Within TASK, Ga_As near the interface of pseudomorphic In0.5Ga0.5As on InP(001) (1.0 Å from interface 1 on the In0.5Ga0.5As side, at a site with 1 Ga and 3 In nearest neighbours) (remark: one site in one model; shallow levels aren't counted) is found to have a stable charge with the Fermi level at the VBM of In0.5Ga0.5As of 0.00 e and a stable charge with the Fermi level at the CBM of In0.5Ga0.5As of -2 e. Within HISS, an As dangling bond backed by one each of As, Ga and In, with an O atom added, near the interface of Al2O3 on As-terminated In0.5Ga0.5As(001) (depth 0.9 Å in the In0.5Ga0.5As, upper As-terminated (001) face against Al2O3, interface 1) (remark: one site in one model; shallow levels aren't counted; a lower structure may be missing; the passivant also bonds to other atoms; the passivant doesn't stay bonded at the defect; the defect moves or rebonds away from this site) is found to have a stable charge with the Fermi level at the VBM of In0.5Ga0.5As of -1 e and a stable charge with the Fermi level at the CBM of In0.5Ga0.5As of -3 e.